orthorhombic Be4SO3 [Amm2], +2% equibiaxial strain in (001), other strain components zero by PBEsol => energy relative to the unstrained cell 7.939 meV/atom, mean in-plane stress, positive in tension 6.913 GPa
tetragonal K2Na2OSe [P4mm], +1.6% equibiaxial strain in (100), other strain components zero by vdW-DF-cx => energy relative to the unstrained cell 2.148 meV/atom, mean in-plane stress, positive in tension 0.981 GPa
rhombohedral Zn2Ga2O5 [R3m], +3% equibiaxial strain in (10-10), other strain components zero by r2SCAN+D4 => energy relative to the unstrained cell 23.06 meV/atom, mean in-plane stress, positive in tension 10.65 GPa
orthorhombic gadolinium scandate [Pnma], +1% strain applied along the [100] axis by rigid-ion Morse (force field) => energy relative to the unstrained cell 0.953 meV/atom, uniaxial stress, positive in tension 2.392 GPa
CaF2-type platinum dialuminide, +2.25% shear deformation between [001] and [110] by PET-MAD-S 1.6 (machine-learned potential) => energy relative to the unstrained cell 1.114 meV/atom, shear stress 0.848 GPa
Li5CuO4 [C2/m], -1.5% biaxial strain in the (100) plane by r²SCAN => energy relative to the unstrained cell 2.284 meV/atom, mean in-plane stress, positive in tension -2.647 GPa
hexagonal YSH [P-6m2], -0.8% (11-20) biaxial strain by r²SCAN => energy relative to the unstrained cell 1.493 meV/atom, mean in-plane stress, positive in tension -1.856 GPa
cubic TaRuAs [F-43m], +3% (111) biaxial strain by r²SCAN => energy relative to the unstrained cell 30.31 meV/atom, mean in-plane stress, positive in tension 9.031 GPa